{"compound": "α-WSi2", "system": "Sn_Si defect, under +2% of biaxial strain in the (001) plane, 5.56% Sn", "method": "DFT-PBEsol", "near-Fermi-level density of states (DOS, window half-width ≈ 0.4 eV) [states/eV per atom]": 0.137}